Simulation summary

| crystal | space group | theory | result |
|---|---|---|---|
| AcAuSn | F-43m | r2SCAN+rVV10 | bulk elastic modulus 71 GPa |
| Li6Co3I14 | P-1 | r2SCAN+rVV10 | volume 29.4 Å³ per atom |
| FeRu3Ir4 | No. 65 | DFT (PBE) | magnetization M 0.00 μB per atom |
| Li5CuS3 | No. 119 | r2SCAN meta-GGA | E_form -1.29 eV per atom |
| BaAu2Se2 | No. 92 | r2SCAN meta-GGA | volumetric mass density 7.69 g/cm3; decomposition energy (negative if stable) -11 meV/atom; E_coh per atom 3.81 eV per atom |
| Co2SnSe3S | No. 8 | r2SCAN meta-GGA | magnetization M 0.00 μB per atom |
| MnB2O4 | No. 40 | r2SCAN+U | E_form -2.46 eV per atom |
| Rb2MgBeF6 | Fm-3m | r2SCAN meta-GGA | volumetric mass density 4.38 g/cm3; decomposition energy (negative if stable) 193 meV/atom; E_coh per atom 4.50 eV per atom |
| CaCo4O8 | C2/m | r2SCAN+U | volume 11.5 Å³ per atom |
| Ni3Zn2Al | No. 123 | DFT (PBE) | bulk elastic modulus 150 GPa |
| CsHg2TlAs2 | P-3m1 | r2SCAN+rVV10 | volumetric mass density 8.00 g/cm3; decomposition energy (negative if stable) 64 meV/atom; E_coh per atom 2.01 eV per atom; electronic density of states at the Fermi level N(E_F) 0.03 per eV per atom |
| TlCu3Ga4O12 | C2/m | r2SCAN meta-GGA | volumetric mass density 6.25 g/cm3; decomposition energy (negative if stable) 60 meV/atom; E_coh per atom 4.28 eV per atom |
| KTaSe3 | No. 36 | HSE06 hybrid DFT | calculated E_g 0.36 eV |
| CaY2SnO6 | No. 1 | DFT (PBE) | volume 14.6 Å³ per atom |
| LiRaSF | No. 129 | r2SCAN meta-GGA | electronic dielectric permittivity ε_el (r2SCAN meta-GGA) 3.60 |
| Cs2InBi | No. 73 | HSE06 hybrid DFT | calculated E_g (direct) 0.61 eV |